DFT results

InGa4AlSb6 (indium gallium aluminum antimonide) (Cm), under biaxial strain of +3% in the (001) plane, other dimensions fixed
functional: r2SCAN
remark: doubtful
strain energy E_s: 18.81 meV/atom